Simulation summary

According to mBJ, Sn2GeSiO8 (Pmmm) (+1.6% uniaxial strain along [100]) has a CBM effective mass of 0.27 m₀.

At the DFT (PBEsol) level, LiBiWO$_{6}$ (#74) shows a CBM effective mass of 0.82 m₀.

According to GFN1-xTB (tight binding), SnSi$_{4}$C$_{5}$ (#156) has a CBM effective mass of 0.78 m₀.

According to PBE+D3(BJ), Cd$_{2}$Mg$_{6}$S$_{5}$Se$_{3}$ (#156) ((0001) in-plane biaxial strain of -1.5%) has a CBM effective mass of 0.22 m₀.

According to DFT (PBE), GeHfO$_{4}$ (#65) has a CBM effective mass of 0.32 m₀.

At the DFT-LDA level, Pb5Zr3Ti2O15 (R3m) (+1.2% biaxial strain in the (0001) plane) shows a CBM effective mass of 0.72 m₀.

At the DFT (PBE) level, BiSi$_{2}$NbO$_{8}$ (#119) (ε = +2.25% along [001], all other strain components zero) shows a CBM effective mass of 1.46 m₀.

According to DFT (PBE), Hf$_{2}$SnSiO$_{8}$ (#44) has a CBM effective mass of 0.47 m₀.